Calculated properties

Formula; Case; Method; Remark; Quadrupole coupling C_Q of ¹¹⁵In [MHz]
amorphous indium zinc oxide with an atomic In:Zn ratio of 1:1; "In atom (bonded to 5 O; to 4 O without the defect; 3.78 Å from the defect) at interstitial H (charge +1; as a hydroxyl; nearest metals In at 2.5 Å, In at 2.7 Å, In at 2.7 Å, Zn at 2.8 Å and Zn at 2.9 Å)"; LAK on r2SCAN geometries; "such values missed their lab check, which had only other elements; a learned potential made the glass; includes a lasting rearrangement of the glass"; -378